Simulation summary

epsilon-Bi2O3 / PBEsol / calculated band gap 2.2 eV; vs lab value: Bi2O3 (P21/c): band gap 2.8 eV (approximate)
Cs2LiBiCl6 [Fm-3m] / HSE06 / calculated band gap 4.6 eV
FeAu [R-3m], spins ferromagnetic / LDA / calculated band gap 0.0 eV
In4BAs3Sb2 [Cm], +2% biaxial strain in the (001) plane, other dimensions held / r2SCAN / calculated band gap 0.0 eV
TaCr2AlC2 [P63/mmc] / PBEsol+SOC / calculated band gap 0.0 eV
Co2Ag2CuRh [C2/m] / HSEsol / calculated band gap 0.0 eV
Sn2PtS6, sheet / HSEsol / calculated band gap 2.3 eV
PbMg4Se2Te3 [I-4m2] / HSE06 / calculated band gap 1.9 eV
Ga5Al3Se5S3 [P3m1] / TASK / calculated band gap 1.7 eV
Li3CrO3H3 [R3] / LDA+U / calculated band gap 1.7 eV
rock-salt CdTe [Fm-3m], +1.5% (111) biaxial strain, out-of-plane dimension fixed / LAK / calculated band gap 0.0 eV; vs lab value: unstrained CdTe (β, F-43m): band gap 1.44 eV (300 K)
Cs3RbOI2 [Immm], under biaxial strain of +1% in the (001) plane / PBE0 / calculated band gap 2.7 eV
Mg2Ni2Al [Immm], +6.75% shear strain between [001] and [100] / HSE06 / calculated band gap 0.0 eV
Au2AlBO4 [I-4], with the lattice vectors of Ag2AlBO4 / vdW-DF2 / calculated band gap 0.0 eV
Al [Fm-3m], +3.38% shear strain between [001] and [110] / HSE06 / calculated band gap 0.0 eV; vs lab value: unstrained Al (Fm-3m): band gap 0 eV (a metal, no gap)
Hf2Rh2Zn [Immm] / SOGGA / calculated band gap 0.0 eV